Calculated properties

The (001) surface of MgSiO3 in C2/m (16.5 Å film) was studied in GGA-PBEsol, where its mean distance to the nearest neighbour equals 1.700 Å, its distance between the film's outermost nuclei equals 15.45 Å and its shortest distance between two atoms equals 1.589 Å.

A (010)-oriented surface of W2TiVO8 in Cmmm (3.4-Å-thick slab) was studied in GGA-PBE (remark: doubtful), where its mean distance to the nearest neighbour equals 1.931 Å, its distance between the film's outermost nuclei equals 2.602 Å and its shortest distance between two atoms equals 1.927 Å.